DFT results

CoGe2(1 0 0) slab (#12), film thickness 10.8 Å by LDA -> computed energy gap 0.00 eV; vs experiment: bulk CoGe2 (phase not stated): band gap 0 eV (metallic, no gap)
WIrRh, (010)-oriented film, roughly 9 angstroms thick, using the ordered phase's crystallographic axes by HSE06 -> N(E) within ~0.2 eV of E_F 0.682 states/eV per atom
CaMg4Rh (#51), neutral Ca antisite on the Rh site (Ca(Rh)), 48-atom supercell, referenced to the pure elements by SevenNet-0 (machine-learned potential) -> ΔE_f 2.64 eV
wurtzite-stannite Cu2CdSiS4, Bi atom occupying a Cu lattice site (Bi(Cu)), doped with 12.5% bismuth by HSE06 -> computed largest energy gap near the Fermi level 1.471 eV, computed ε(lowest unoccupied) − ε(highest occupied) 1.471 eV; vs experiment: undoped Cu2CdSiS4 (orthorhombic, Pmn21): band gap 2.45 eV
MgZrNb2O8 (#5), neutral O-site vacancy (V(O)) (site 2 of 4), 24-atom supercell, referenced to the pure elements by SevenNet-0 (machine-learned potential) -> ΔE_f 5.26 eV
Sr4PbO5 (#79), neutral Pb antisite on the Sr site (Pb(Sr)), simulation box of 30 atoms by HSE06 -> computed largest energy gap near the Fermi level 3.563 eV, computed ε(lowest unoccupied) − ε(highest occupied) 3.563 eV
MgCd2Hg2Te5 (#8), neutral native Hg interstitial (Hg(i)), 30-atom supercell, referenced to the pure elements by OFR2 (remark: doubtful: it includes the strain energy of another functional's geometry) -> ΔE_f 0.99 eV
TaW7 (#115) by r²SCAN -> a 5.077 angstrom, unit-cell edge length c 5.077 angstrom
Ru2Cu7Al3 (#156) by rev-vdW-DF2 -> enthalpy of formation -0.13 eV atom⁻¹
Pt3Cu(1 1 0) slab (#123), film thickness 5.8 Å by r2SCAN+SOC (remark: doubtful: it includes the strain energy of another functional's geometry) -> surface formation energy 2.09 J/m^2
chalcopyrite CuBSe2(1 1 0) slab (#122), film thickness 3.7 Å by HISS (remark: doubtful: it includes the strain energy of another functional's geometry) -> surface formation energy 0.23 J/m^2
BaSrSe2O6 (R-3), neutral Se interstitial, 30-atom cell, from the pure elements by PBEsol -> ΔE_f 1.62 eV
TaNbCu2Al2 (#38), neutral Cu antisite on the Al site (Cu(Al)) (next to 2 Al, 4 Cu, 3 Nb and 3 Ta), simulation box of 36 atoms by r²SCAN -> N(E) within ~0.4 eV of E_F 0.701 states/eV per atom
PdNiCuIn2 (P3m1) by PBEsol -> N(E) within ~0.4 eV of E_F 0.474 states/eV per atom, G_H 25.00 GPa, Young's modulus (Voigt–Reuss–Hill average) 70.10 GPa, single-crystal elastic constant C11 156.7 GPa, single-crystal elastic constant C12 110.6 GPa, single-crystal elastic constant C13 79.57 GPa
TiSn2PtSe8 (#1), neutral Se-site vacancy (V(Se)) (site 7 of 8), simulation box of 24 atoms by GAM -> N(E) within ~0.4 eV of E_F 0.389 states/eV per atom
Au5Sn (R32), Sc substituting for Sn, 1 in 4 by HSE06 -> N(E) within ~0.4 eV of E_F 0.261 states/eV per atom
Zr2N2O (#139), neutral native N interstitial (N(i)), 25-atom supercell, referenced to the pure elements by MACE-MPA-0 (machine-learned potential) -> ΔE_f 2.16 eV
Ge4STe3 (Cm), neutral Te vacancy (site 1 of 4), 32-atom cell, from the pure elements by PBEsol -> ΔE_f 2.05 eV
Co3Si(1 0 0) slab (#59), film thickness 7.9 Å by PBEsol -> WF 5.02 eV
SrZn2GaGe (#42) by MS-PBEl -> N(E) within ~0.4 eV of E_F 0.239 states/eV per atom
Ti2Al5 (#139), neutral native Al interstitial (Al(i)), simulation box of 35 atoms by PBEsol+DMFT -> largest long-lived d-shell local moment in the paramagnetic state 0.238 Bohr magnetons, largest unscreened (instantaneous) d-shell local moment 1.715 Bohr magnetons
Al3Ga3S6Te2Se (#8) by BEEF-vdW -> mixing energy relative to AlGaS2Se and AlGaS2Te in the Cm structure 0.931 meV per atom
V2W2CN3 (#42), O atom occupying a N lattice site (O(N)) (next to 4 V and 2 W), site fraction 1/9 by HSE06 -> N(E) within ~0.4 eV of E_F 0.293 states/eV per atom
Au2GeBi2 (P-1), (110) surface, 7.7 Å film by HSE06 -> computed energy gap 0.00 eV